Calculations on LaBiAl2O6 [R3] (+1% biaxial strain in the (0001) plane) with r²SCAN yield a total (electronic + ionic) dielectric constant of 58.3.
Calculations on orthorhombic Ga2BiPO8 [#65] with r²SCAN yield an enthalpy of formation of -1.63 eV per atom.
Calculations on cubic PtMn [#221] with LDA (VWN) (remark: not the ground state) yield a near-Fermi-level density of states (DOS, window half-width ≈ 0.2 eV) of 0.650 states/eV per atom, a mean Fermi velocity ⟨v_F⟩ of 5.453 10⁵ m/s, a spin polarization P close to the Fermi level of -39.36 % and a maximum spin magnetic moment on a single atom of 3.750 Bohr magnetons. Experimentally, PtMn (ordered) has an ordered moment of 4.3 μB (for Mn, neutron diffraction).
Calculations on D022 TiAl3 with BEEF-vdW yield a mean atomic volume of 15.8 Å^3/atom.